First-principles data

PBEsol on HSE06 geometries run on monoclinic ZrO2 (P21/c), La on Zr's site next to a vacancy of O, charge +2, spin 1/2, on the O site with 3 Zr at a mean 2.09 Å, about C1 symmetry, nucleus: Zr with 7 O at 2.07 to 2.22 Å, 4.37 Å from the atom with the most spin finished: e²qQ/h (⁹¹Zr) = -39.4 MHz, Voronoi spin population of the atom = 0.000 electrons